Compound & Symmetry & Case & lab value & Method & E_vac − E_CBM [eV] \\
\hline
CdZnTe2 & R3m & (11-20) surface, 9.0 Å film & - & PBE0@PBE & 3.2 \\
Bi2MnTe4 & R-3m & isolated sheet, N = 2 layers & - & PBE+D3(BJ) & 4.1 \\
diamond (C) & - & (111) surface plane, slab thickness 10.3 Å, H-passivated & - & HSE06@PBE & 0.7 \\
rock-salt BaS & - & (110) surface plane, film thickness 6.8 Å & BaS (cubic, Fm-3m): electron affinity = 0.84 eV (800 K) & PBEsol & 2.4 \\